Calculated properties

With HSE06 on r2SCAN geometries, we obtain for an O atom (bonded to 2 In and 1 Ga; 3.90 Å from the defect) at an O vacancy (charge +2; the missing O was bonded to 1 In and 2 Ga; nearest metals Ga at 1.7 Å, Ga at 1.8 Å, In at 2.1 Å, Ga at 3.0 Å and Ga at 3.2 Å) in a-InGaO (In:Ga = 1:1) (remark: such values missed their lab check; a learned potential made the glass) a C_Q (e²qQ/h) of ¹⁷O of 5.16 MHz. With LAK on r2SCAN geometries, we obtain for an O atom (bonded to 1 Ga and 2 Zn; 3.18 Å from the defect) at interstitial H (charge -1; as H on metal; nearest metals Zn at 1.6 Å, Zn at 1.6 Å, Zn at 2.6 Å, Zn at 2.8 Å and Zn at 3.5 Å) in amorphous Ga-Zn oxide (Ga:Zn = 1:2) (remark: such values missed their lab check; a learned potential made the glass; usually not the lowest form at this charge; includes a lasting rearrangement of the glass; the sign means little, as η is near 1) a C_Q (e²qQ/h) of ¹⁷O of -4.95 MHz. Calculations on an O atom (bonded to 2 In and 1 Ga; to 3 In and 1 Ga without the defect; 2.61 Å from the defect) at an O vacancy holding one H (charge -1; as H on metal; the missing O was bonded to 3 In and 1 Ga; nearest metals Ga at 1.6 Å, In at 2.2 Å, In at 2.4 Å, In at 2.5 Å and Ga at 3.4 Å) in amorphous In-Ga-Zn oxide (In:Ga:Zn = 2:1:2) with LAK on r2SCAN geometries (remark: such values missed their lab check; a learned potential made the glass; it may ionize in a larger cell; metals trap two of the electrons, and in HSE06 such forms are almost never as stable as charge +1; includes a lasting rearrangement of the glass; the sign means little, as η is near 1) yield a C_Q (e²qQ/h) of ¹⁷O of -4.86 MHz. With LAK on r2SCAN geometries, we obtain for an O atom (bonded to 2 In and 1 Zn; 3.11 Å from the defect) at interstitial H (charge -1; as H on metal; nearest metals In at 1.9 Å, In at 2.0 Å, In at 2.7 Å, Zn at 2.9 Å and In at 3.2 Å) in amorphous mixed oxide of indium, gallium and zinc in the atomic proportions 3:1:1 (remark: such values missed their lab check; a learned potential made the glass; usually not the lowest form at this charge; includes a lasting rearrangement of the glass) a C_Q (e²qQ/h) of ¹⁷O of 4.72 MHz. With HSE06 on r2SCAN geometries, we obtain for an O atom (bonded to 2 In and 2 Zn; 2.98 Å from the defect) at an O vacancy (charge +2; the missing O was bonded to 3 In and 1 Zn; nearest metals In at 2.4 Å, In at 2.5 Å, Zn at 2.7 Å, In at 2.9 Å and Zn at 3.1 Å) in amorphous In-Ga-Zn oxide (In:Ga:Zn = 5:1:6) (remark: such values missed their lab check; a learned potential made the glass) a C_Q (e²qQ/h) of ¹⁷O of -2.44 MHz. Calculations on an O atom (bonded to 4 Ga; 3.01 Å from the defect) at interstitial H (charge -1; as H on metal; nearest metals Ga at 1.5 Å, Ga at 2.7 Å, Ga at 2.9 Å, Ga at 3.1 Å and Ga at 3.4 Å) in amorphous Ga₂O₃ (a-Ga₂O₃) with DFT-r2SCAN (remark: such values missed their lab check; a learned potential made the glass; usually not the lowest form at this charge) yield a C_Q (e²qQ/h) of ¹⁷O of -1.93 MHz and an electric-field-gradient (EFG) asymmetry η of 0.25. Calculations on an O atom (bonded to 1 In, 2 Ga and 1 Zn at 1.82 to 2.40 Å) in amorphous InGaZnO4 (cooled at 3 K/ps) (defect-free, quenched sample 2) with LAK on r2SCAN geometries (remark: such values missed their lab check; a learned potential made the glass) yield a C_Q (e²qQ/h) of ¹⁷O of 3.53 MHz. Calculations on an O atom (bonded to 1 In, 2 Ga and 1 Zn; 3.24 Å from the defect) at an O vacancy holding one H (charge +1; as H on metal; the missing O was bonded to 3 In; nearest metals In at 2.0 Å, In at 2.2 Å, In at 2.2 Å, Ga at 3.0 Å and Zn at 3.1 Å) in amorphous In-Ga-Zn oxide (In:Ga:Zn = 4:2:3) with LAK on r2SCAN geometries (remark: such values missed their lab check; a learned potential made the glass) yield a C_Q (e²qQ/h) of ¹⁷O of -1.56 MHz.